Computed values

When ordered Sc₀.₂₅Al₀.₇₅N (#8) is calculated with r²SCAN+rVV10, the bulk modulus is 189 GPa.
When Sn₅Te₆ (#166) is calculated with r²SCAN, the bulk modulus is 29 GPa.
When CuMo₄O₁₂ (#2) is calculated with r²SCAN+U, the bulk modulus is 92 GPa.
When TiPt₅Si (#123) is calculated with r²SCAN, the bulk modulus is 239 GPa.
We ran r²SCAN on NiPd₄Pt₂ (#139) and found that its bulk modulus is 208 GPa.
When MoB₂O₆ (#13) is calculated with r²SCAN, the bulk modulus is 34 GPa.
We ran r²SCAN+U on FeTiO₃ (#2) and found that its bulk modulus is 185 GPa. In the lab, FeTiO3 (ilmenite, R-3) shows a bulk modulus of 177 GPa (isothermal, K' fixed at 4, high-pressure X-ray diffraction).
We ran r²SCAN on NaAsTe (R-3) and found that its bulk modulus is 16 GPa.
When NiSc6S5 (C2/m) is calculated with r²SCAN, the bulk modulus is 90 GPa.
When B1 SrTe is calculated with r²SCAN+rVV10, the bulk modulus is 37 GPa. As measured, SrTe (Fm-3m) has a bulk modulus of 40 GPa.
We ran PBEsol on Na₂GeO₃ (#144) and found that its bulk modulus is 53 GPa.
When PbMgV₂O₈ (#12) is calculated with r²SCAN+U, the bulk modulus is 75 GPa.
We ran r²SCAN+U on CdCl2-type NiO₂ and found that its bulk modulus is 65 GPa.
We ran r²SCAN on Hf₂Ru₄SnSi (#123) and found that its bulk modulus is 231 GPa.
We ran r²SCAN on Pd₂TiIn (#225) and found that its bulk modulus is 158 GPa.
When AlSe (#194) is calculated with r²SCAN+rVV10, the bulk modulus is 31 GPa.
When Mn5Co6Al (Cmmm) is calculated with r²SCAN, the bulk modulus is 204 GPa.
We ran r²SCAN on SnB₂O₅ (#14) and found that its bulk modulus is 212 GPa.
When MnIr₂ (#8) is calculated with r²SCAN, the bulk modulus is 252 GPa.
When TiPt₅Ga (#123) is calculated with r²SCAN, the bulk modulus is 217 GPa.
When K₆Mo₂O₉ (#225) is calculated with r²SCAN, the bulk modulus is 30 GPa.
When HgSn10As30 (R-3m) is calculated with r²SCAN+rVV10, the bulk modulus is 38 GPa.
We ran r²SCAN+D4 on La₆GaTe₅ (#164) and found that its bulk modulus is 56 GPa.
We ran r²SCAN on CdSnS₂ (#62) and found that its bulk modulus is 31 GPa.
We ran r²SCAN on NiFe₈Te₈ (#35) and found that its bulk modulus is 25 GPa.
When Cu₄ZrTe₄ (#121) is calculated with r²SCAN+rVV10, the bulk modulus is 60 GPa.
We ran r²SCAN+rVV10 on KCaSb (#129) and found that its bulk modulus is 21 GPa.
When NiCr2O7 (Cmcm) is calculated with r²SCAN+U+rVV10, the bulk modulus is 20 GPa.
When Ti₂FeSi₂ (#12) is calculated with r²SCAN, the bulk modulus is 149 GPa.
We ran r²SCAN on VNi3 (Pmmn) and found that its bulk modulus is 240 GPa.
We ran r²SCAN+rVV10 on (N₂O)(SO₂F₂)₃ (#1) and found that its bulk modulus is 10 GPa.
When Li₃LaAs₂ (#164) is calculated with r²SCAN, the bulk modulus is 54 GPa.